DFT results

When Hg substituting for Al (8-fold site) in Ca3Ag2Al9 (C2/m) (1 in 18) is calculated with MS-PBEl (remark: doubtful: it includes the strain energy of another functional's geometry), the substitution energy is -0.3 eV.

When the InBi2O4F (010) surface (C2/m, #12) (thickness t = 6.8 Å) is calculated with HSE, the ionization potential is 6.7 eV.

When a (10-11) film of Co2PdNi2 (about 9 Å thick (on the ordered crystal's own axes), with Ru for the outermost Pd) is calculated with AM05, the work function is 4.4 eV.

We ran rVV10 on a substitutional Bi impurity at the W site in WGe2 (I4/mmm, #139) (1/9 substitution) and found that its density of states within about 0.4 eV of the Fermi level is 0.308 states/eV per atom.

We ran MACE-MPA-0 (machine-learned potential) on the MgSrBa2 (110) surface (P4mm, #99) (thickness t = 15.0 Å) and found that its surface energy is 0.3 J/m2.

We ran revTPSS on a neutral C monovacancy in Mn2CrC (Cmcm, #63) (simulation box of 24 atoms) and found that its density of states within about 0.4 eV of the Fermi level is 0.978 states/eV per atom.

When a substitutional Mo impurity at the In site (site 2 of 2) in ε-InSe (1/16 substitution) is calculated with LDA (remark: doubtful: the moment doesn't fit the electron count, so bands are partly filled on this k-mesh), the net spin moment of the cell is 1.144 μB and the largest spin moment on one atom is 0.852 μB.

When neutral antisite Pd on the Ru sublattice in PdPt4Ru (P4/mmm, #123) (simulation box of 54 atoms) is calculated with r²SCAN, the mean outward shift of the defect site's first shell of neighbours is 0.035 Å and the largest shift of a host atom is 0.080 Å.